First-principles data

ordered Nb<sub>0.5</sub>Ta<sub>0.5</sub>Mo<sub>2</sub> [Cmm2]
functional: WC
N(E) within ~0.2 eV of E<sub>F</sub>: 0.549 states/eV per atom

Cr<sub>3</sub>V<sub>2</sub> [I4/mmm], +0.5% biaxial strain parallel to (110)
functional: DFT (r2SCAN)
N(E) within ~0.2 eV of E<sub>F</sub>: 0.650 states/eV per atom
strain energy: 0.633 meV/atom
avg. in-plane stress (+ = tension): 1.637 GPa

δ-Al<sub>3</sub>Pd<sub>2</sub>
functional: SCAN
N(E) within ~0.2 eV of E<sub>F</sub>: 0.214 states/eV per atom

rock-salt hafnium mononitride [Fm-3m], under +3.6% shear between [001] and [110]
functional: hybrid DFT (HSE06)
N(E) within ~0.2 eV of E<sub>F</sub>: 0.256 states/eV per atom
average Fermi velocity: 12.49 10⁵ m/s
strain energy: 5.459 meV/atom
shear stress component: 4.540 GPa

La2Ni2O3N [Fmmm]
functional: DFT (PBEsol)
N(E) within ~0.2 eV of E<sub>F</sub>: 0.536 states/eV per atom
spin polarization near the Fermi level: -9.95 %
largest atomic spin magnetic moment: 0.176 Bohr magnetons

Mo<sub>3</sub>S<sub>2</sub>Se<sub>4</sub> [P-3m1]
functional: LDA (VWN)
N(E) within ~0.2 eV of E<sub>F</sub>: 0.447 states/eV per atom

Bi<sub>2</sub>Ni<sub>2</sub>YMg [P-3m1]
functional: hybrid DFT (HSE06)
N(E) within ~0.2 eV of E<sub>F</sub>: 0.326 states/eV per atom
Hill shear modulus: 30.61 GPa
VRH-averaged elastic modulus E: 81.90 GPa
elastic tensor component C<sub>11</sub>: 143.7 GPa
elastic tensor component C<sub>12</sub>: 81.78 GPa
elastic tensor component C<sub>13</sub>: 52.72 GPa

W<sub>3</sub>Hf<sub>2</sub>Ta [P4/mmm]
functional: DFT-LDA
N(E) within ~0.2 eV of E<sub>F</sub>: 1.237 states/eV per atom

InSbTe<sub>4</sub> [C2/m]
functional: DFT (r2SCAN)
N(E) within ~0.2 eV of E<sub>F</sub>: 0.534 states/eV per atom

Pt<sub>3</sub>Ta [Pm-3m]
functional: LDA (VWN)
N(E) within ~0.2 eV of E<sub>F</sub>: 1.298 states/eV per atom
average Fermi velocity: 2.517 10⁵ m/s

NbSiP [P4/nmm]
functional: MS1
N(E) within ~0.2 eV of E<sub>F</sub>: 0.229 states/eV per atom

AlMo<sub>2</sub> [P-3m1]
functional: DFT (r2SCAN)
N(E) within ~0.2 eV of E<sub>F</sub>: 0.464 states/eV per atom
average Fermi velocity: 6.215 10⁵ m/s
direction-averaged Drude plasma frequency: 5.954 eV
ab-plane unscreened plasma frequency: 6.290 eV
Drude ħω_p (c-axis component): 5.216 eV
orientation-averaged ρλ product: 9.891 10⁻¹⁶ Ω m²

Sn<sub>4</sub>Ag [Ccce]
functional: BEEF-vdW
remark: doubtful
N(E) within ~0.2 eV of E<sub>F</sub>: 0.477 states/eV per atom

L21 Cu2ZnAl [Fm-3m]
functional: vdW-DF-cx
N(E) within ~0.2 eV of E<sub>F</sub>: 0.172 states/eV per atom
average Fermi velocity: 14.16 10⁵ m/s

SnAuNi [I4/mmm]
functional: DFT-LDA
N(E) within ~0.2 eV of E<sub>F</sub>: 0.637 states/eV per atom

Nb<sub>5</sub>Ta [C2/m]
functional: hybrid DFT (HSE06)
N(E) within ~0.2 eV of E<sub>F</sub>: 1.124 states/eV per atom

TiTaN2 [Pmmn]
functional: OFR2
N(E) within ~0.2 eV of E<sub>F</sub>: 0.392 states/eV per atom

ScSr<sub>2</sub>O<sub>4</sub> [I4/mmm]
functional: HSE12s
remark: doubtful: the average over energy may be far from the value at the Fermi level itself, and can even change the other way
N(E) within ~0.2 eV of E<sub>F</sub>: 0.778 states/eV per atom

Sc<sub>2</sub>S [P4/nmm], (100) plane strained biaxially by +1.5%, remaining dimensions unchanged
functional: WC
N(E) within ~0.2 eV of E<sub>F</sub>: 0.856 states/eV per atom

Ti<sub>2</sub>Te<sub>3</sub> [R-3m]
functional: r²SCAN+rVV10
N(E) within ~0.2 eV of E<sub>F</sub>: 0.773 states/eV per atom
spin polarization near the Fermi level: 92.69 %
largest atomic spin magnetic moment: 0.975 Bohr magnetons

AlNiGe [P4/nmm]
functional: DFT-LDA
N(E) within ~0.2 eV of E<sub>F</sub>: 0.348 states/eV per atom

NiZnP [I4/mmm], with the lattice vectors of MgNiP
functional: DFT-LDA
N(E) within ~0.2 eV of E<sub>F</sub>: 0.366 states/eV per atom

Nb<sub>2</sub>Ta<sub>2</sub>GeSi [P4mm]
functional: HSEsol
N(E) within ~0.2 eV of E<sub>F</sub>: 0.364 states/eV per atom

V3Ag2 [I4/mmm]
functional: DFT (r2SCAN)
N(E) within ~0.2 eV of E<sub>F</sub>: 0.737 states/eV per atom

InCu<sub>2</sub> [C2/c], -1.2% biaxial strain parallel to (010)
functional: DFT-LDA
N(E) within ~0.2 eV of E<sub>F</sub>: 0.281 states/eV per atom

OsCeSi<sub>3</sub> [I4mm]
functional: DFT (PBEsol)
N(E) within ~0.2 eV of E<sub>F</sub>: 0.905 states/eV per atom

AlLa<sub>3</sub>C [Pm-3m]
functional: PBEsol+SOC
N(E) within ~0.2 eV of E<sub>F</sub>: 0.784 states/eV per atom

yuanjiangite (SnAu), -1.2% biaxial strain parallel to (0001)
functional: hybrid DFT (HSE06)
N(E) within ~0.2 eV of E<sub>F</sub>: 0.325 states/eV per atom
average Fermi velocity: 11.36 10⁵ m/s
strain energy: 3.255 meV/atom
avg. in-plane stress (+ = tension): -1.976 GPa

Mo<sub>2</sub>VNb [F-43m]
functional: LAK
N(E) within ~0.2 eV of E<sub>F</sub>: 0.854 states/eV per atom
average Fermi velocity: 5.442 10⁵ m/s

Ga<sub>2</sub>RhMg<sub>3</sub> [Immm], +2% [100] uniaxial strain
functional: optB86b-vdW
N(E) within ~0.2 eV of E<sub>F</sub>: 0.450 states/eV per atom

ReRh2 [Immm]
functional: MS-PBEl
N(E) within ~0.2 eV of E<sub>F</sub>: 0.866 states/eV per atom
average Fermi velocity: 4.578 10⁵ m/s

RhTa [P2<sub>1</sub>/m]
functional: WC
N(E) within ~0.2 eV of E<sub>F</sub>: 0.672 states/eV per atom
average Fermi velocity: 4.549 10⁵ m/s